formula	case	theory	result
gaseous TeH(SH)⁺	doublet, cation of: hydrido(sulfanyl)tellurium	ωB97X-D3(BJ)	central atom–ligand distance d(Te–H) 1.655 Å; distance between Te and S 2.302 Å; bond angle ∠(H–Te–S) 91 °
gaseous TeH	name: tellurium monohydride	ωB97X-D3(BJ)	distance between Te and H 1.652 Å